Calculated properties

## SiC2H4F4 (space group P-1)
HSE results
calculated band gap: 6.48 eV